(010) Ca$_{2}$GeS$_{4}$ surface [Fddd], thickness t = 12.1 Å by HISS+SOC => computed E$_{g}$ 3.8 eV
CaMg$_{2}$Cu$_{2}$ [Cmc2$_{1}$] by HSE06 hybrid DFT => computed E$_{g}$ 0.0 eV
La3RhNi2Sn3 [P-62m] by HISS => computed E$_{g}$ 0.0 eV
Ca$_{2}$MnBr$_{6}$ [C2/m], ultrathin sheet, 1 layer thick by HSE12s => computed E$_{g}$ 5.3 eV
Y$_{3}$NpSb$_{4}$ [Pm-3m] by HISS => computed E$_{g}$ 0.0 eV
SrScHfPt2 [I-4m2], (100) surface, 9.1 Å film by HSE06 hybrid DFT => computed E$_{g}$ 0.0 eV
(11-20) MgCuP surface [P6$_{3}$mc], thickness t = 5.9 Å by HSE06 hybrid DFT (remark: doubtful: the cells may differ in a second way, such as a distortion that only some of them made, so their differences needn't come from the stated change) => computed E$_{g}$ 2.0 eV
GeSSe [P2$_{1}$/c], ultrathin sheet, 1 layer thick by SCAN+rVV10 => computed E$_{g}$ 2.6 eV
Cd$_{4}$Hg$_{2}$S$_{3}$Te$_{3}$ [Cm] by PBE0 => computed E$_{g}$ 1.2 eV
(11-20) CaAlAsO surface [P6$_{3}$mc], thickness t = 9.7 Å by sX-LDA => computed E$_{g}$ 2.4 eV
(110) CsVSe$_{3}$ surface [C222$_{1}$], thickness t = 19.4 Å by HISS => computed E$_{g}$ 0.0 eV
Cs2TlSb [Imm2], (100) surface, 9.2 Å film by HISS+SOC => computed E$_{g}$ 1.1 eV